DFT results

HSE06 on r2SCAN geometries gives an In atom (with a share of the trapped electrons; neighbours O at 2.15, 2.17, 2.19 and 2.58 Å; nearest metal Ga at 2.65 Å; 1.97 Å from the defect) at an O vacancy holding one H (charge -1; as H on metal; the missing O was bonded to 2 In and 1 Ga; nearest metals Ga at 1.9 Å, In at 2.0 Å, In at 2.2 Å, Zn at 3.3 Å and Zn at 3.4 Å) in low-density amorphous InGaZnO₄ (4.75 g/cm³) (remark: such values missed their lab check, which had only other elements; a learned potential made the glass; the structure isn't a minimum in HSE06; metals trap two of the electrons, and in HSE06 such forms are almost never as stable as charge +1; the sign means little, as η is near 1) a ¹¹⁵In NQCC (C_Q) of -259 MHz and a ηQ of 0.93.